Simulation summary

Q: What does r2SCAN+rVV10 give for BiCu2Se3 (space group C2/m)?
A: The ħω_p is 2.22 eV, the rms band velocity at the Fermi level is 2.51 ×10⁵ m/s, the electrical resistivity times electron MFP is 26.4 ×10⁻¹⁶ Ω m², the smallest principal plasma frequency is 1.53 eV, the Drude plasma energy (maximum over directions) is 3.01 eV and the resistivity × MFP along the best axis is 14.9 ×10⁻¹⁶ Ω m².

Task: estimate the r2SCAN result for CoPt2 (space group Cm, no. 8).
Answer: ħω_p 5.63 eV, rms band velocity at the Fermi level 4.90 ×10⁵ m/s, electrical resistivity times electron MFP 9.35 ×10⁻¹⁶ Ω m², smallest principal plasma frequency 4.26 eV, Drude plasma energy (maximum over directions) 6.81 eV and resistivity × MFP along the best axis 5.91 ×10⁻¹⁶ Ω m²